nickel vanadium phosphide (NiVP2) (No. 194)
functional: SevenNet-l3i5 (machine-learned potential)
G_Hill: 63.04 GPa
isotropic Young's modulus in the Voigt–Reuss–Hill (VRH) scheme: 171.2 GPa
elastic stiffness constant C11: 237.0 GPa
elastic stiffness constant C12: 149.9 GPa
elastic stiffness constant C13: 188.2 GPa
elastic stiffness constant C33: 344.3 GPa

Zn2HgSSe2 (No. 44)
functional: PET-OMat-S+D3(BJ) (machine-learned potential)
G_Hill: 22.23 GPa
isotropic Young's modulus in the Voigt–Reuss–Hill (VRH) scheme: 59.37 GPa
ν_VRH: 0.335
longitudinal sound velocity vl (polycrystalline): 3.836 km/s
transverse elastic wave velocity in the polycrystal: 1.909 km/s
Debye characteristic temperature from elastic data: 222.2 K

scandium indium gallium nitride (Sc4InGaN6) (No. 10)
functional: PBEsol
G_Hill: 120.3 GPa
isotropic Young's modulus in the Voigt–Reuss–Hill (VRH) scheme: 302.5 GPa
ν_VRH: 0.257
longitudinal sound velocity vl (polycrystalline): 8.117 km/s
transverse elastic wave velocity in the polycrystal: 4.640 km/s

CuZnHgBSe4 (I-4)
functional: MACE-MPA-0 (machine-learned potential)
G_Hill: 23.63 GPa
isotropic Young's modulus in the Voigt–Reuss–Hill (VRH) scheme: 63.07 GPa
elastic stiffness constant C11: 90.93 GPa
elastic stiffness constant C12: 56.09 GPa
elastic stiffness constant C13: 52.95 GPa
elastic stiffness constant C33: 71.74 GPa

FeK2GeTe4 (No. 121)
functional: SevenNet-l3i5+D3(BJ) (machine-learned potential)
G_Hill: 9.85 GPa
isotropic Young's modulus in the Voigt–Reuss–Hill (VRH) scheme: 25.51 GPa
elastic stiffness constant C11: 31.27 GPa
elastic stiffness constant C12: 17.35 GPa
elastic stiffness constant C13: 12.49 GPa
elastic stiffness constant C33: 40.08 GPa

SnGeSe4 (No. 12)
functional: PET-OMAD-S+D3(BJ) (machine-learned potential)
remark: doubtful: it relaxed to a cell whose proportions differ from the given one's by over 8%
G_Hill: 17.11 GPa
isotropic Young's modulus in the Voigt–Reuss–Hill (VRH) scheme: 45.99 GPa
ν_VRH: 0.344

Zn4MgSe3Te2 (No. 160)
functional: PET-MAD-S 1.6 (machine-learned potential)
G_Hill: 23.49 GPa
isotropic Young's modulus in the Voigt–Reuss–Hill (VRH) scheme: 60.95 GPa
elastic stiffness constant C11: 86.66 GPa
elastic stiffness constant C12: 32.16 GPa
elastic stiffness constant C13: 28.44 GPa
elastic stiffness constant C33: 100.4 GPa

CaNiZnAl2 intermetallic (No. 107)
functional: PET-OMat-S (machine-learned potential)
G_Hill: 29.65 GPa
isotropic Young's modulus in the Voigt–Reuss–Hill (VRH) scheme: 77.96 GPa
elastic stiffness constant C11: 96.94 GPa
elastic stiffness constant C12: 52.73 GPa
elastic stiffness constant C13: 57.57 GPa
elastic stiffness constant C33: 102.7 GPa